Simulation summary

At the DFT-r2SCAN level, the (110) surface of NbPd7 [C2/m, monoclinic] shows a surface energy of 1.69 J/m². According to r2SCAN+U, the (021) surface of Li4FeSbO6 [C2] has a surface energy of 1.09 J/m². At the r2SCAN+rVV10 level, the (111) surface of barium trisulfide (BaS3) [P-421m, tetragonal] shows a surface energy of 0.54 J/m². At the DFT-r2SCAN level, the (110) surface of Ti4Cu2O [Fd-3m, cubic] shows a surface energy of 2.18 J/m². At the DFT-r2SCAN level, the (130) surface of TaZnAl [Cmcm] shows a surface energy of 2.16 J/m². At the r2SCAN+rVV10 level, the (211) surface of La3MgO [Pm-3m, cubic] shows a surface energy of 1.13 J/m². At the DFT-r2SCAN level, the (010) surface of Lu4MgGe4 [Pnma] shows a surface energy of 1.17 J/m². According to DFT-r2SCAN, the (11-23) surface of Sr2Rh2Cu15 [R-3m, rhombohedral] has a surface energy of 1.33 J/m². At the DFT-r2SCAN level, the (310) surface of GaAl3P4 [P-43m, cubic] shows a surface energy of 1.29 J/m². At the r2SCAN+rVV10 level, the (21-30) surface of Sc6FeAs2 [P-62m] shows a surface energy of 1.27 J/m². According to DFT-r2SCAN, the (010) surface of BaTe2O6 [Cmcm, orthorhombic] has a surface energy of 0.70 J/m². At the r2SCAN+rVV10 level, the (102) surface of Cu2GaAlTe4 [I-4, tetragonal] shows a surface energy of 0.56 J/m². At the r2SCAN+rVV10 level, the (112) surface of Cd2SiTe4 [I-4, tetragonal] shows a surface energy of 0.52 J/m². At the DFT-PBEsol level, the (010) surface of InGaTe3 [Cc, monoclinic] shows a surface energy of 0.31 J/m². At the DFT-r2SCAN level, the (100) surface of AgHg2BS4 [Pmn21, orthorhombic] shows a surface energy of 0.21 J/m². At the DFT-r2SCAN level, the (100) surface of CdZn2O3 [Cmc21, orthorhombic] shows a surface energy of 1.07 J/m².